Q: What does r2SCAN+DMFT at 600 K with U = 8 eV, paramagnetic give for monoclinic Ca2V3O8 [C2/m] (u: 8.0, double counting: following, kelvin: 600)?
A: The largest long-time local moment (z component, paramagnetic DMFT) is 0.99 μB and the largest instantaneous local magnetic moment along one axis from DMFT is 1.53 μB.

Task: estimate the r2SCAN+DMFT at 600 K, paramagnetic result for monoclinic CuMnO2 [C2/m] (double counting: following, kelvin: 600).
Answer: largest long-time local moment (z component, paramagnetic DMFT) 3.88 μB and largest instantaneous local magnetic moment along one axis from DMFT 3.95 μB

Q: What does r2SCAN+DMFT at 600 K, paramagnetic give for tetragonal Ba2NbVO6 [I4/mmm] (double counting: following, kelvin: 600)?
A: The largest long-time local moment (z component, paramagnetic DMFT) is 1.92 μB.

Q: What does r2SCAN+DMFT at 600 K with J = 0.89 eV, paramagnetic give for cubic Ca4Ru6O19 [I23] (j: 0.89, double counting: following, kelvin: 600)?
A: The largest long-time local moment (z component, paramagnetic DMFT) is 2.38 μB and the largest instantaneous local magnetic moment along one axis from DMFT is 2.71 μB.